Computed values

Formula	Case	Theory	Remark	TS energy referenced to the separated reactants, neutral site and gas-phase H<sub>2</sub> [eV]
an O vacancy near the interface of amorphous SiO2 on amorphous InGaZnO4 (model 2)	2.1 Å into the amorphous InGaZnO4 from interface 2, total charge 0, reaction: the O vacancy + H2 → 2 H on its cations	r2SCAN+rVV10	one path at one site in one model; the H2 is bound to the site; a lower spin state wasn't relaxed; not checked against measurements	1.03